First-principles data

With HSE06, we obtain for the Ag_In defect in ZnInGaO4 (R3m, rhombohedral) a shortest Ag–O bond length, q = +2 of 2.02 Å, an off-center displacement of Ag (charge state +2) of 0.01 Å, a shortest Ag–O bond length, q = +1 of 2.04 Å, an off-center displacement of Ag (charge state +1) of 0.01 Å, a shortest Ag–O bond length, q = 0 of 2.19 Å and an off-center displacement of Ag (charge state 0) of 0.01 Å.
Calculations on the Rh(CH3)F5/Rh(111) adsorption system with optB88-vdW//rev-vdW-DF2 (remark: the same calculation in rev-vdW-DF2 missed its lab check; some starts fell apart, so it may be short-lived) yield a formation energy relative to Rh(s), CH4(g), HF(g) and H2(g) of 2.26 eV.
With r²SCAN, we obtain for the Σ = 17 symmetrical [1-10] tilt boundary on the (334) plane in f.c.c. gold (remark: not checked against measurements; a lower structure may exist; the work of separation may be too high; may depend on the cell's size) a work of separation of the interface of 1.59 J m⁻².
Calculations on Mn substituting for Al at the Σ3 (111)[1-10] symmetric tilt grain boundary in IrAl with the CsCl structure (solute concentration at the boundary of 1 atom/0.62 nm²) with PBEsol (remark: not checked against measurements; the fracture surfaces are metastable) yield a Rice-Wang ΔW_sep per solute, most favorable free-surface site on either side of the fracture (< 0 embrittling) of -0.04 eV.
With rev-vdW-DF2//r2SCAN+rVV10, we obtain for the reaction Hf(NO3)4 → HfN4O12* (with its ring open) at a full inhibitor layer of bis(dimethylamino)dimethylsilane (bound by SiMe2(NMe2)2 → SiC6H17N2* + ½ H2; 1.9 per nm²) on bare (0001) face of ruthenium (1.57 nm² surface unit cell) (remark: not checked against measurements; the inhibitors move aside, over an unknown barrier) an ETS − E(separated reactants) of -2.04 eV, an activation barrier from the adsorbed state of 0.21 eV and a reaction energy to the adsorbed products, relative to the separated reactants of -3.21 eV.
With r²SCAN, we obtain for an O atom (bonded to 1 In and 3 Zn; 3.28 Å from the defect) at an O vacancy holding two H (charge 0; as two H on metals; the missing O was bonded to 4 In; nearest metals In at 2.3 Å, In at 2.6 Å, In at 2.6 Å, In at 2.8 Å and Zn at 3.0 Å) in amorphous indium-zinc oxide (1:2 In:Zn) (remark: not checked against measurements; a learned potential made the glass; with the core hole its sign may differ) an initial-state O 1s core-level binding energy shift relative to the O average in the defect-free film of 0.32 eV and an initial-state chemical shift of the O 1s XPS binding energy from the same atom's defect-free value of 0.00 eV.
Calculations on the reaction SiF* + H* → HF* + Si* on W(110) with RPBE//rev-vdW-DF2 (remark: not checked against measurements) yield a reaction energy with each species adsorbed separately of 1.97 eV.
Calculations on the gas-phase reaction NbCl5(SMe2) → NbCl5 + Me2S with ωB97M-V//PBE0-D3(BJ) (remark: not checked against measurements) yield a ΔH_diss(298 K) of the bond of 83.5 kJ mol⁻¹, a ΔG (298 K, 1 bar) of 35 kJ mol⁻¹, a ΔG (500 K, 1 bar) of 2 kJ mol⁻¹ and a ΔG (700 K, 1 bar) of -30 kJ mol⁻¹.
With transition-state theory on CCSD(T)//PBE0-D3(BJ), we obtain for the gas-phase reaction BCl2(NHEt) → BHCl2 + HN=CHMe (remark: not checked against measurements) a log10 of the high-pressure-limit rate constant in s⁻¹ at 200 °C of -14.6, a log10 of the high-pressure-limit rate constant in s⁻¹ at 300 °C of -9.8 and a log10 of the high-pressure-limit rate constant in s⁻¹ at 400 °C of -6.4.
Calculations on one In atom on free-standing monolayer h-BN with a six-atom hole (one ring) whose 6 rim atoms each carry one H with HSE06+rVV10 on r2SCAN+rVV10 geometries (remark: the same calculation in r2SCAN+rVV10 missed its lab check) yield a depth of the deepest binding site below the free-atom energy (positive if bound) of 0.48 eV, an ETS − E_free atom for penetration through the sheet of 1.06 eV, an energy at the most stable site relative to an adatom on the pristine sheet of -0.17 eV and an energy of the penetration transition state referenced to the adatom on the pristine sheet of 1.37 eV.
With r2SCAN ΔSCF on r2SCAN+rVV10 geometries, we obtain for a Cl atom (bonded to Mo) of intact adsorbed MoO2Cl2 on bare Ge(100), with buckled dimers (p(2×2)) (coverage 0.78 per nm²) (remark: its lab check passed, but had no case like this; less sure, as electrons probably drifted into a level that the hole pulls down) a binding energy Eb of the chlorine 2p3/2 level with respect to the vacuum level of the surface without adsorbates (calibrated to one measured line) of 203.29 eV.
With r²SCAN, we obtain for the H_i-H_i complex in cubic Y2O3 (net charge 0 e) a net atomic charge from Bader analysis for one O atom 4.7 Å from the center of the defect of -1.47 e, a net atomic charge from Bader analysis for one O atom 4.9 Å from the center of the defect of -1.47 e and a net atomic charge from Bader analysis for one O atom 5.9 Å from the center of the defect of -1.46 e.